At the r²SCAN shifted to the HSE06 gap level, trigonal SrHfAs$_{2}$O$_{8}$ [P-3, No. 147] shows a long-wavelength refractive index of 1.73, a high-frequency dielectric constant of 3.00, a refractive index at a wavelength of 589 nm of 1.75, a Δn (long-wavelength limit) of 0.042, a birefringence (λ = 589 nm) of 0.043 and an Abbe number V$_{d}$ of 51.
According to r²SCAN+U shifted to the HSE06 gap, triclinic NbCoLaBaO$_{6}$ [P1, No. 1] has a long-wavelength refractive index of 2.19, a high-frequency dielectric constant of 4.78, a refractive index at a wavelength of 589 nm of 2.25, a Δn (long-wavelength limit) of 0.030, a birefringence (λ = 589 nm) of 0.032 and an Abbe number V$_{d}$ of 25.
At the r²SCAN+rVV10 shifted to the HSE06 gap level, monoclinic InKO [C2/m, No. 12] shows a long-wavelength refractive index of 2.37, a high-frequency dielectric constant of 5.61, a refractive index at a wavelength of 589 nm of 2.99, a Δn (long-wavelength limit) of 0.324, a birefringence (λ = 589 nm) of 0.885 and a direct optical absorption onset E$_{onset}$ at 1 μm⁻¹ of 1.98 eV.
At the r²SCAN+rVV10 shifted to the HSE06 gap level, BaTeSe3 [Pnma] shows a long-wavelength refractive index of 2.90, a high-frequency dielectric constant of 8.40, a refractive index at a wavelength of 589 nm of 3.53, a Δn (long-wavelength limit) of 0.242, a birefringence (λ = 589 nm) of 0.502 and a direct optical absorption onset E$_{onset}$ at 1 μm⁻¹ of 2.30 eV.